We ran PBEsol on rescaled r²SCAN geometries on a freestanding 1.03-nm-thick (110)-oriented thin film of Al1 Pt1 in No. 198 (18-atomic-layer slab, Al-terminated on both sides, unrelaxed spacing of 0.65 Å to the subsurface Al/Pt layer, T = 300 K, transport along [001]) (remark: not checked against measurements) and found that its ballistic Landauer conductance per unit width at μ − E$_{F}$ = -0.2 eV is 5.76 G₀/nm, its ballistic Landauer conductance per unit width at μ − E$_{F}$ = -0.1 eV is 5.39 G₀/nm, its ballistic Landauer conductance per unit width at μ − E$_{F}$ = +0.1 eV is 4.93 G₀/nm and its ballistic Landauer conductance per unit width at μ − E$_{F}$ = +0.2 eV is 4.93 G₀/nm.